Calculated properties

hexagonal-diamond Ge (space group P63/mmc, #194) (-0.5% axial strain in the [11-20] direction) was studied in GGA-PBEsol, where its mean transverse strain equals 0.104 %.
hcp Rh (space group P63/mmc, #194) (-1% axial strain in the [0001] direction) was studied in GGA-PBE, where its mean transverse strain equals 0.321 %.
Cd4Se3Te (space group P3m1, #156) (+1.5% axial strain in the [0001] direction) was studied in r²SCAN, where its mean transverse strain equals -0.460 %.
Within PBE+D3(BJ), MoW3S2Se6 (space group P3m1, #156) (-2.4% axial strain in the [11-20] direction) is found to have a mean transverse strain of 0.397 %.
GeSiO4 (space group P63, #173) (+3% axial strain in the [0001] direction) was studied in GGA-PBEsol, where its mean transverse strain equals -1.151 %.
Within GGA-PBEsol, ZnPdMg2 (space group P4/mmm, #123) (-1% axial strain in the [110] direction) is found to have a mean transverse strain of 0.251 %.
CoFe5Se6 (space group P-3m1, #164) (+0.75% axial strain in the [11-20] direction) was studied in GGA-PBE, where its mean transverse strain equals -0.217 %.
HfVCN (space group R3m, #160) (+1% axial strain in the [1-100] direction) was studied in GGA-PBEsol, where its mean transverse strain equals -0.234 %.
rutile SnO2 (space group P42/mnm) (-0.8% uniaxial strain along [001]) was studied in GGA-PBEsol, where its mean transverse strain equals 0.292 %.
Within GGA-PBEsol, LuYO3 (space group P63/mmc, #194) (-3.6% axial strain in the [0001] direction) is found to have a mean transverse strain of 0.878 %.
wurtzite CuCl (space group P63mc, #186) (-2% axial strain in the [1-100] direction) was studied in GGA-PBE, where its mean transverse strain equals 0.760 %.
Within GGA-PBEsol, Ge3Si3N8 (space group R3, #146) (-1.2% axial strain in the [0001] direction) is found to have a mean transverse strain of 0.241 %.
Within PBE+D3(BJ), WTaS2Se2 (space group P3m1, #156) (+1.2% axial strain in the [1-100] direction) is found to have a mean transverse strain of -0.228 %.
HfZnCu2Se4 (space group I-4, #82) (-2% axial strain in the [001] direction) was studied in GGA-PBEsol, where its mean transverse strain equals 0.857 %.
MoTiC2 (space group R-3m, #166) (+2.4% axial strain in the [0001] direction) was studied in r²SCAN, where its mean transverse strain equals -0.530 %.
InScN2 (space group P-6m2, #187) (+2.4% axial strain in the [0001] direction) was studied in GGA-PBEsol, where its mean transverse strain equals -0.604 %.
NiAs-type MoN (space group P63/mmc, #194) (-1% axial strain in the [1-100] direction) was studied in GGA-PBE, where its mean transverse strain equals 0.244 %.
δ′-NbN (space group P63/mmc, #194) (+2.4% axial strain in the [0001] direction) was studied in GGA-PBEsol, where its mean transverse strain equals -0.490 %.
Within GGA-PBEsol, chalcopyrite MgSiN2 (space group I-42d, #122) (+1% axial strain in the [001] direction) is found to have a mean transverse strain of -0.381 %.
Within GGA-PBE, MoNbN2 (space group P63/mmc, #194) (+2.4% axial strain in the [0001] direction) is found to have a mean transverse strain of -0.523 %.
Within GGA-PBE, Os2LiK2O6 (space group R-3, #148) (-2.4% axial strain in the [0001] direction) is found to have a mean transverse strain of 0.339 %.
Ti2Ta2Co5Ni (space group P4mm) (-1% uniaxial strain along [001]) was studied in GGA-PBEsol, where its mean transverse strain equals 0.405 %.
V2NbTaO10 (space group P4, #75) (+1.6% axial strain in the [001] direction) was studied in GGA-PBEsol, where its mean transverse strain equals -0.308 %.
Al2Ti5C3 MAX phase (+1% axial strain in the [1-100] direction) was studied in GGA-PBEsol, where its mean transverse strain equals -0.180 %.